tantalum disilicide (space group P3$_2$12), Cu-on-Ta substitution (Cu$_\text{Ta}$), substituted fraction x = 1/9 / r2SCAN+rVV10 / substitution energy: 3.44 eV
Sr$_2$Zn$_4$GaSn$_3$ (space group P-4m2), Sb-on-Sn substitution (Sb$_\text{Sn}$) (4-fold site), substituted fraction x = 1/12 / r²SCAN / substitution energy: -0.10 eV
VAl$_2$ (space group Fddd), Zn-on-Al substitution (Zn$_\text{Al}$) (next to 8 Al and 4 V), substituted fraction x = 1/32 / r²SCAN / substitution energy: 0.11 eV
Ba2Cu2SSe2 (space group C2/m), Ni substituting for Cu, 1 in 8 / GGA-PBEsol / substitution energy: 0.63 eV
RuN2 (space group Pnnm), B substituting for N, 1 in 16 / HSE / substitution energy: -0.04 eV
Ti$_4$SiC$_2$S (space group P-6m2), P-on-C substitution (P$_\text{C}$), substituted fraction x = 1/8 / DFT-LDA (remark: doubtful: it includes the strain energy of another functional's geometry) / substitution energy: 0.93 eV
Ga$_2$AlAs$_3$ (space group R3), In-on-Al substitution (In$_\text{Al}$) (site 2 of 2), substituted fraction x = 1/4 / DFT-LDA (remark: doubtful: it includes the strain energy of another functional's geometry) / substitution energy: 0.61 eV
delta′-dititanium nitride (space group I4$_1$/amd), Sb-on-Ti substitution (Sb$_\text{Ti}$), substituted fraction x = 1/20 / PET-OMat-S (machine-learned potential) / substitution energy: 4.02 eV
WCo$_3$Ni$_4$ (space group I4/mmm), Fe-on-Co substitution (Fe$_\text{Co}$) (next to 4 Co and 8 Ni), substituted fraction x = 1/12 / r²SCAN / substitution energy: -0.32 eV
delafossite AgInO2 (space group R-3m), Ti substituting for In, 1 in 7 / MACE-MPA-0+D3(BJ) (machine-learned potential) / substitution energy: -3.90 eV
WRh$_3$ (space group P6$_3$/mmc), Ti-on-W substitution (Ti$_\text{W}$), substituted fraction x = 1/6 / GGA-PBEsol / substitution energy: -1.67 eV
SnSe (space group I4/m), Bi substituting for Sn, 1 in 12 / TPSS (remark: doubtful: it includes the strain energy of another functional's geometry) / substitution energy: 1.02 eV